tetragonal Zn₄CoTi₅ [P4/mmm, no. 123] by DFT (r2SCAN) (remark: metallic, and in good metals electrons carry most of the heat) -> K/G 2.25, longitudinal sound velocity 5.60 km/s, sound velocity vT (shear mode) 2.96 km/s, mean sound speed 3.31 km/s, θ_Debye 399 K, minimum lattice thermal conductivity 1.1 W/m·K
tetragonal PtNbTiHf [P4mm, no. 99] by DFT (r2SCAN) (remark: metallic, and in good metals electrons carry most of the heat) -> K/G 2.98, longitudinal sound velocity 4.45 km/s, sound velocity vT (shear mode) 2.14 km/s, mean sound speed 2.41 km/s, θ_Debye 276 K, minimum lattice thermal conductivity 0.72 W/m·K
orthorhombic Au₃Sr₂Ge [Pmm2, no. 25] by DFT (r2SCAN) (remark: metallic, and in good metals electrons carry most of the heat) -> K/G 2.39, longitudinal sound velocity 3.14 km/s, sound velocity vT (shear mode) 1.63 km/s, mean sound speed 1.82 km/s, θ_Debye 185 K, minimum lattice thermal conductivity 0.42 W/m·K
tetragonal CoFe₄V [P4/mmm, no. 123] by DFT (r2SCAN) (remark: metallic, and in good metals electrons carry most of the heat) -> K/G 1.74, longitudinal sound velocity 6.14 km/s, sound velocity vT (shear mode) 3.50 km/s, mean sound speed 3.89 km/s, θ_Debye 508 K, minimum lattice thermal conductivity 1.4 W/m·K
CoIr3 [Pmm2] by DFT (r2SCAN) (remark: metallic, and in good metals electrons carry most of the heat) -> K/G 2.13, longitudinal sound velocity 5.22 km/s, sound velocity vT (shear mode) 2.81 km/s, mean sound speed 3.13 km/s, θ_Debye 391 K, minimum lattice thermal conductivity 1.1 W/m·K
monoclinic OsPr₆Cs₄I₁₃ [C2/m, no. 12] by r2SCAN+rVV10 -> K/G 2.19, longitudinal sound velocity 2.39 km/s, sound velocity vT (shear mode) 1.27 km/s, mean sound speed 1.42 km/s, θ_Debye 120 K, minimum lattice thermal conductivity 0.22 W/m·K
trigonal TaSnAlO₆ [P3̄1c, no. 163] by DFT (r2SCAN) -> K/G 1.85, longitudinal sound velocity 7.23 km/s, sound velocity vT (shear mode) 4.05 km/s, mean sound speed 4.51 km/s, θ_Debye 610 K, minimum lattice thermal conductivity 1.8 W/m·K
HfZr2Ru5Si2 [P4/mbm] by DFT (r2SCAN) (remark: metallic, and in good metals electrons carry most of the heat) -> K/G 1.84, longitudinal sound velocity 6.21 km/s, sound velocity vT (shear mode) 3.48 km/s, mean sound speed 3.88 km/s, θ_Debye 461 K, minimum lattice thermal conductivity 1.2 W/m·K